Calculated properties

Crystal & Case & Functional & Intra-adsorbate O–C bond length [Å] \\
\hline
CO$_2$ on O-precovered Ir(211) (5.5 O/nm²) & A = 1.09 nm² & rev-vdW-DF2 & 1.17 \\